Computed values

Crystal; Space group; Case; Theory; Remark; Result
strontium silver arsenide (SrAg6As2); No. 123; -; vdW-DF2; doubtful: it includes the strain energy of another functional's geometry; formation energy from the elements -0.16 eV/atom
Co-Ni-In compound CoNi2In; No. 119; -; DFT (LDA); -; "density of states within about 0.2 eV of the Fermi energy 1.420 states/eV per atom; avg. Fermi velocity v_F 1.763 10⁵ m/s; spin polarization near E_F -69.50 %; largest local magnetic moment (spin contribution) 1.212 Bohr magnetons"
Pd2CuSn; Fm-3m; -; SevenNet-0 (machine-learned potential); -; mean atomic volume 15.8 Å3/atom
C10H6Cl2N2S2; No. 2; at p = 2 GPa; PBEsol+D3(BJ); -; m_h* (harmonic average over directions) 3.500 m_0
Mo-Co-Ni compound MoCo2Ni; No. 139; -; MACE-MPA-0 (machine-learned potential); -; bulk modulus 264 GPa
Zn3Cd2Te2O3; No. 1; -; DFT-r2SCAN; -; effective mass of electrons 0.10 m_0
EuCu; P63/mmc; -; DFT-PBEsol; -; magnetic moment 3.64 μ_B/atom
KAlSe2; I4/mcm; -2.4% biaxial strain in the (001) plane; PBEsol+D3(BJ); -; "m_h* (harmonic average over directions) 0.715 m_0; ΔE vs. the undeformed cell 7.139 meV atom⁻¹; ⟨σ_∥⟩ (tension positive) -1.914 GPa"
scandium niobium boride (Sc2NbB6); No. 191; -; PET-OMAD-S (machine-learned potential); -; mean atomic volume 9.4 Å3/atom
PbSnS2; Amm2; +1% biaxial strain in the (001) plane; HISS; doubtful: the k-points may have missed a band edge, or a crossing of bands; calculated minimum vertical band gap 1.936 eV
C4H4Cl2; No. 2; at p = 6 GPa; r2SCAN+D3(BJ); -; effective mass of electrons 0.71 m_0
ordered CaNiSi0.75Ge0.25; No. 146; +3% biaxial strain parallel to (0001); OFR2; -; density of states within about 0.4 eV of the Fermi energy 0.400 states/eV per atom